{"formula": "YPd₆Zn₅", "case": "film with its surfaces parallel to the (010) planes, thickness ≈ 12 Å, indexed as {110} in the underlying tetragonal cell", "xc": "DFT-PBEsol", "work function [eV]": 4.49}
{"formula": "Ir2In3", "sg": "P-3m1", "case": "(0001) surface, 16.5 Å film", "xc": "DFT-PBEsol", "work function [eV]": 4.34}
{"formula": "inverse Heusler Fe2CoSi", "sg": "F-43m", "case": "(110) surface, 7.8 Å film", "xc": "DFT-r2SCAN", "magnetic moment per atom [Bohr magnetons per atom]": 1.55}
{"formula": "Sb₅Se₈", "sg": "No. 216", "case": "(0 0 1)-oriented surface, film 17.5 angstroms in thickness", "xc": "DFT-HSE06", "calculated band gap Eg [eV]": 0.00}
{"formula": "Ca₃Lu₄O₉", "sg": "No. 146", "xc": "r2SCAN+D3(BJ)", "ΔHf [eV/atom]": -3.58}
{"formula": "ordered Pb₂CdS₁.₅Se₁.₅", "sg": "No. 12", "xc": "MS1", "remark": "doubtful: it includes the strain energy of another functional's geometry", "ΔHf [eV/atom]": -0.47}
{"formula": "InGa2Al3As6", "sg": "Pmm2", "case": "Cd substituting for In, 1 in 4", "xc": "mTASK", "calculated width of the largest electronic gap close to EF [eV]": 1.813, "calculated energy of the lowest unoccupied state relative to the highest occupied state [eV]": 0.000}
{"formula": "ordered Cd₀.₂Mg₀.₄Zn₀.₄O", "sg": "No. 5", "xc": "DFT-PBEsol", "hole effective mass mh* harmonically averaged over directions [mₑ]": 0.773, "median optical excitation energy [eV]": 7.110, "alloy formation enthalpy from the I-4 parent compounds CdZn₄O₅ and CdMg₄O₅ [meV per atom]": -5.656}
{"formula": "LiLuC₂O₆", "sg": "No. 148", "case": "lead replacing lutetium, 1 out of 4", "xc": "DFT-HSE06", "calculated width of the largest electronic gap close to EF [eV]": 4.540, "calculated energy of the lowest unoccupied state relative to the highest occupied state [eV]": 0.945, "total magnetic moment per cell [Bohr magnetons]": 1, "largest local magnetic moment (spin contribution) [Bohr magnetons]": 0.221}
{"formula": "Ti₅Ge₂Sb", "sg": "No. 140", "case": "neutral native titanium interstitial, 32-atom simulation cell", "xc": "r2SCAN+D3(BJ)-ATM", "density of states within about 0.4 eV of the Fermi energy [states/eV per atom]": 0.834}
{"formula": "YCu₇O₁₂", "sg": "No. 204", "case": "neutral native oxygen interstitial, 40-atom supercell, referenced to the pure elements", "xc": "SOGGA11", "remark": "doubtful: it includes the strain energy of another functional's geometry", "ΔEf [eV]": 3.44}
{"formula": "TiCo3", "case": "(0001) film, about 8 Å thick, with Mn for the outermost Ti", "xc": "BEEF-vdW", "work function [eV]": 4.99}
{"formula": "Sr2Ti2Bi2OF2", "sg": "I4/mmm", "case": "(100) surface, 6.1 Å film", "xc": "DFT-HSE06", "calculated band gap Eg [eV]": 0.00}
{"formula": "CsLaTe₂", "sg": "No. 166", "case": "sulfur replacing tellurium, 1 out of 14", "xc": "DFT (LDA)", "remark": "doubtful: it includes the strain energy of another functional's geometry", "substitution energy [eV]": -0.81}
{"formula": "Sr8Sn6SiGe", "sg": "Fmm2", "xc": "DFT-PBEsol", "average volume per atom [Å^3/atom]": 32.1}
{"formula": "Sr₆Ga₅N", "sg": "No. 167", "case": "iron replacing gallium (3-fold site), 1 out of 10", "xc": "DFT-PBEsol", "substitution energy [eV]": 2.36}
{"formula": "Sr₂RuGa₃", "sg": "No. 194", "xc": "DFT-r2SCAN", "a-axis lattice constant [angstrom]": 5.837, "unit-cell edge length c [angstrom]": 8.781, "crystallographic density Dx [g cm⁻³]": 6.222, "average nearest-neighbor distance [angstrom]": 2.828, "shortest nearest-neighbor distance [angstrom]": 2.627}
{"formula": "LuTeH", "sg": "No. 187", "case": "(11-20)-oriented surface, film 5.8 angstroms in thickness", "xc": "SevenNet-l3i5 (machine-learned potential)", "E_surf [J m⁻²]": 0.70}
{"formula": "BaAgCuSb₂", "sg": "No. 129", "case": "(1 0 0)-oriented surface, film 4.7 angstroms in thickness", "xc": "r2SCAN+D3(BJ)", "work function [eV]": 3.65}
{"formula": "TiMo₈", "sg": "No. 12", "xc": "DFT-HSE06", "remark": "doubtful: it includes the strain energy of another functional's geometry", "ΔHf [eV/atom]": -0.08}
{"formula": "SrMg4Ga2", "sg": "Cmmm", "case": "(100) surface, 4.5 Å film", "xc": "HISS", "calculated band gap Eg [eV]": 0.00}
{"formula": "Ti₂CoNiSi₂", "sg": "No. 26", "xc": "optB88-vdW", "remark": "doubtful: the average over energy may be far from the value at the Fermi level itself, and can even change the other way", "density of states within about 0.4 eV of the Fermi energy [states/eV per atom]": 0.732}
{"formula": "Y₃Ru₂Al₉", "sg": "No. 71", "xc": "sX-LDA", "density of states within about 0.4 eV of the Fermi energy [states/eV per atom]": 0.362}
{"formula": "ScIn₂N₃", "sg": "No. 156", "xc": "DFT-PBEsol", "elastic stiffness constant C33 [GPa]": 232.1, "elastic stiffness constant C44 [GPa]": 38.68, "Poisson's ratio νH in the Hill approximation": 0.345, "speed of sound (longitudinal, polycrystalline) [km s⁻¹]": 5.909, "polycrystalline shear wave velocity [km s⁻¹]": 2.871, "Debye temperature from elastic constants [K]": 389.8}
{"formula": "La₅AlSe₈", "sg": "No. 82", "case": "neutral lanthanum monovacancy (site 1 of 2), 28-atom simulation cell", "xc": "DFT (LDA)", "calculated width of the largest electronic gap close to EF [eV]": 0.786, "calculated energy of the lowest unoccupied state relative to the highest occupied state [eV]": 0.000}
{"formula": "ordered InP₀.₃₇₅Sb₀.₆₂₅", "sg": "No. 8", "xc": "HSEsol", "calculated band gap Eg [eV]": 0.00}
{"formula": "LaAg8Zn4", "sg": "I4/mmm", "xc": "MACE-MPA-0 (machine-learned potential)", "elastic stiffness constant C44 [GPa]": 8.25, "Poisson's ratio νH in the Hill approximation": 0.387}
{"formula": "CaFePN", "sg": "No. 129", "case": "(1 0 0)-oriented surface, film 7.3 angstroms in thickness", "xc": "DFT-PBEsol", "average nearest-neighbor distance [angstrom]": 1.932, "extent of the slab's atomic coordinates along the surface normal [angstrom]": 5.485, "shortest nearest-neighbor distance [angstrom]": 1.611}
{"formula": "Ge₂BiSb₃Te₈", "sg": "No. 8", "case": "neutral tellurium monovacancy (site 7 of 8), 42-atom simulation cell", "xc": "HSE03", "calculated width of the largest electronic gap close to EF [eV]": 0.486, "calculated energy of the lowest unoccupied state relative to the highest occupied state [eV]": 0.486}
{"formula": "Bi₄SO₃Te₂", "sg": "No. 21", "xc": "DFT-r2SCAN", "crystallographic density Dx [g cm⁻³]": 8.752, "average nearest-neighbor distance [angstrom]": 2.590, "a-axis lattice constant [angstrom]": 5.868, "cell parameter along the b axis [angstrom]": 12.90, "unit-cell edge length c [angstrom]": 5.871, "mean O–neighbor distance (4 nearest neighbors) [angstrom]": 2.408}
{"formula": "Mo₆AgSe₈ Chevrel phase", "xc": "vdW-DF", "density of states within about 0.4 eV of the Fermi energy [states/eV per atom]": 0.569}
{"formula": "Ba8Sb4OH2", "sg": "I4/mmm", "case": "neutral H vacancy, 30-atom cell, from the pure elements", "xc": "DFT-HSE06", "remark": "doubtful: it includes the strain energy of another functional's geometry", "ΔEf [eV]": 1.05}